First-principles data

formula	symmetry	case	lab value	theory	calculated band gap [eV]
trigonal TiSn2S6	P-31m	using the HfSn2S6 cell parameters	-	r2SCAN+rVV10	0.33
thortveitite-type indium germanate	C2/m	shear strain of +4.5% between the [001] and [010] directions	unstrained In2Ge2O7 (C2/m): band gap 4.43 eV	HSE06 hybrid DFT	3.87
NbMoSe4	R3m	at 1.5 GPa	-	OFR2	0.00
Y2Co2O5	P42/m	-	-	PBEsol+SOC	0.00
tetragonal Cs2KSnOF5	I4mm	uniaxial strain ε = -2.4% along [110]	-	HSE12	5.25
rhombohedral Ni2CoGaO6	R3	biaxial ε_∥ = +1%, (0001) plane	-	HSE06 hybrid DFT	1.76
orthorhombic ZnSnAsP	I212121	uniaxial strain ε = +3.6% along [100]	-	evGW@r2SCAN	1.00
Mg2NaAlSe4	I-42m	-	-	PBE0	4.21
monoclinic TlZn2I5	C2	using the CsZn2I5 cell parameters	-	r2SCAN meta-GGA	3.50
tetragonal Ag2MnCl4	I-4	-	-	GW (G0W0@HSE06)	4.62
Pb2Cd3SnSe6	P3m1	-	-	r2SCAN meta-GGA	0.15
SiSb2Te4	R3m	R3m order with 30% unlike pairs	-	HSE06 hybrid DFT	0.26
monoclinic BaSnCuSe3	P21/m	-	-	AM05	0.00
monoclinic TaPt3Se8	C2/m	uniaxial strain ε = -1.6% along [001]	-	r2SCAN meta-GGA	0.00
monoclinic La2Pd4Pt2Al	C2/m	-	-	HSE06 hybrid DFT	0.00
cubic IrSbTe	P213	biaxial ε_∥ = +2%, (111) plane	-	r2SCANh	1.32
LiCu3	Pm-3m	-	-	HSE06 hybrid DFT	0.00
Mg2HfAu2Ga2	R-3m	-	-	MS2	0.00
monoclinic Al3AsSb2	Cm	-	-	HSEsol	0.00
V2Zr2Se7Te	Pm	-	-	vdW-DF2	0.00
rhombohedral ordered AlP0.5As0.5	R3m	biaxial ε_∥ = -1.6%, (10-10) plane	-	GW (G0W0@r2SCAN)	2.08
monoclinic C7H4Br2O	P21/m	-	-	RS-DDH	3.59
SrP6	Fddd	-	-	GGA-PBEsol	0.00
rhombohedral Zr2Mo2C3	R-3m	-	-	HSE06 hybrid DFT	0.00